Simulation summary

Calculations on TaCl5 adsorbed on bare MgO(100) (coverage 0.71 per nm², intact) with rev-vdW-DF2//r2SCAN+rVV10 (remark: not checked against measurements; a bond of the surface opens) yield an energy of adsorption, negative when adsorption is favorable of -2.39 eV. Calculations on PH<sub>3</sub> adsorbed on the clean m-HfO<sub>2</sub>(-111) surface (molecular adsorption, coverage 0.76 nm⁻²) with RPBE-D3//r2SCAN+rVV10 (remark: not checked against measurements) yield an energy of adsorption, negative when adsorption is favorable of -0.65 eV. With RPBE-D3//r2SCAN+rVV10, we obtain for XeF2 adsorbed on bare anatase TiO2(101) (coverage 0.86 per nm², intact) (remark: not checked against measurements; at best metastable, as a reacted form is lower in r2SCAN+rVV10) an energy of adsorption, negative when adsorption is favorable of -0.56 eV. Calculations on OH adsorbed on β-Si3N4(0001) with 6.0 F and 6.0 NH per nm² (coverage 0.67 per nm², intact) with RPBE-D3//r2SCAN+rVV10 (remark: not checked against measurements; the gap nearly closes, so it's sensitive to the cell and method; a bond of the surface opens) yield an energy of adsorption, negative when adsorption is favorable of -0.79 eV. Calculations on MoOCl<sub>4</sub> adsorbate on a fluorinated α-Al<sub>2</sub>O<sub>3</sub>(0001) slab, 15.3 bridging F atoms/nm² (molecular adsorption, coverage 0.73 nm⁻²) with RPA+rSE@PBEsol//r2SCAN+rVV10 (remark: not checked against measurements) yield an energy of adsorption, negative when adsorption is favorable of -0.40 eV. With RPBE, we obtain for PH<sub>3</sub> on an initially clean (100) surface of TiN (molecular adsorption, coverage 0.86 nm⁻²) (remark: the same calculation in r2SCAN+rVV10 missed its lab check; the program warned about an electronic state) an energy of adsorption, negative when adsorption is favorable of -0.15 eV. Calculations on AlH<sub>2</sub>Cl/γ-TiAl(110) (Al-terminated) with RPBE//rev-vdW-DF2 (remark: the same calculation in rev-vdW-DF2 missed its lab check; a bond is so stretched that an adsorbate may be little more than its pieces) yield an E<sub>ad</sub> (negative = bound) of -1.58 eV and a formation energy, ΔE<sub>form</sub>, using solid Al, HCl gas and H<sub>2</sub> gas as references of -1.78 eV. With ωB97M-V//r2SCAN+rVV10, we obtain for PH<sub>3</sub> adsorbed on NH<sub>2</sub>/NH<sub>3</sub>-terminated AlN(0001), 3 NH<sub>2</sub> and 1 NH<sub>3</sub> per 4 top Al atoms (molecular adsorption, coverage 1.00 nm⁻²) (remark: not checked against measurements; the slab has an unscreened polarization field) an energy of adsorption, negative when adsorption is favorable of -0.24 eV.